DFT results

Crystal & Space group & System & Method & Remark & Result \\
\hline
additional Cl adatom on Al/Rh-terminated RhAl(110) already covered with 5.9 Cl per nm² & - & 1.01 nm² surface supercell & rev-vdW-DF2 & - & shortest bond from adsorbate Cl to surface Al 2.32 Å; shortest bond from adsorbate Cl to surface Rh 2.60 Å \\
orthorhombic RhSi (rhodium silicide) & Pnma & suspended (010)-oriented film, 0.46 nm in thickness,, thickness of 3 atomic planes & RPBE on rescaled r2SCAN geometries & functionals differ widely on its moments & density of states at the Fermi level 0.851 states/(eV atom) \\
Si$_{0.5}$Ge$_{0.5}$(100)-(2×1) with one Cl per dimer atom & - & etch step (*Ge)SiCl3 + Cl(g) → *Ge• + SiCl4(g) (Cl• breaking the last Si-Ge back bond, from the Si side; once the site has reacted with 2 Cl2), at a site where one Si atom starts bonded to Cl at 2.07, Cl at 2.07, Cl at 2.09, Cl at 2.68, Ge at 2.55 Å, 1.22 nm² cell & HSE06-D3(BJ)//r2SCAN+rVV10 & this method missed its lab check on barriers; includes the strain of a crowded layer; one random arrangement of the alloy; semilocal DFT tends to lower or remove radicals' barriers & activation barrier (from the adsorbed state) 0.55 eV \\
non-crystalline In-Ga oxide of metal composition In:Ga = 1:1 & - & Ga atom (bonded to 4 O; 3.39 Å from the defect) at an O vacancy (charge +2; the missing O was bonded to 3 In and 1 Ga; nearest metals In at 2.1 Å, Ga at 2.2 Å, In at 2.3 Å, In at 2.6 Å and Ga at 3.4 Å) & HSE06 on r2SCAN geometries & such values missed their lab check; a learned potential made the glass; the sign means little, as η is near 1 & quadrupole coupling C_Q of ⁷¹Ga 21.2 MHz \\